SiN on Si-terminated NiSi₂(111) was studied in r2SCAN+rVV10//rev-vdW-DF2 (remark: the same calculation in rev-vdW-DF2 missed its lab check), where its ΔEf (vs. NH₃(g), SiH₄(g), H₂(g)) equals 0.75 eV.

interstitial O in amorphous InGaZnO4 (at a site where it rests at charge 0 as a peroxide ion, with O bonded to In at 2.15 Å, Ga at 2.20 Å, In at 2.30 Å, and O bonded to Ga at 1.95 Å, Zn at 2.13 Å, Fermi level at the conduction band minimum, against ½O2) was studied in HSE06 (relaxed in HSE06) (remark: a learned potential made the glass; not checked against measurements, and a related check on crystals missed; one site in one model; includes a lasting rearrangement of the glass), where its E_f (q = -1) equals 0.85 eV and its E_f (q = -2) equals -0.59 eV.

SiF₂CH₃_ads on ruthenium (0001) was studied in RPBE//rev-vdW-DF2 (remark: the same calculation in rev-vdW-DF2 missed its lab check), where its formation energy relative to CH₄(g), SiH₄(g), HF(g) and H₂(g) equals -2.41 eV.

CCCCC/IrAl(110) with mixed Al/Ir termination was studied in RPBE//rev-vdW-DF2 (remark: the same calculation in rev-vdW-DF2 missed its lab check), where its formation energy relative to CH₄(g) and H₂(g) equals 11.10 eV.

Ti(NH)/TiN(100) with mixed N/Ti termination was studied in optB88-vdW//rev-vdW-DF2 (remark: the same calculation in rev-vdW-DF2 missed its lab check), where its formation energy referenced to solid Ti and gas-phase NH₃ and H₂ equals 0.53 eV.

Within optB88-vdW//rev-vdW-DF2, CH₃CH₂CH₂ on Si-terminated CoSi₂(111) (remark: the same calculation in rev-vdW-DF2 missed its lab check) is found to have a formation energy relative to CH₄(g) and H₂(g) of 1.27 eV.

Within HISS, incorporated water (one molecule, as H2O or two hydroxyls) in amorphous In-Ga-Zn-O with [In]:[Ga]:[Zn] = 1:1:2 (at a site beside a void where it rests at charge 0 as two hydroxyls, with O bonded to Zn at 1.92 Å, Zn at 2.08 Å, In at 2.35 Å, and O bonded to Ga at 1.83 Å, Zn at 1.97 Å, Fermi level at the conduction band minimum, against water vapour) (remark: a learned potential made the glass; not checked against measurements, and a related check on crystals missed; without dispersion; one site in one model) is found to have an E_f (q = 0) of -1.60 eV.

Within optB88-vdW//rev-vdW-DF2, SiHCl_ads on rhodium (111) (remark: the same calculation in rev-vdW-DF2 missed its lab check) is found to have a ΔEf (vs. SiH₄(g), HCl(g), H₂(g)) of -2.62 eV.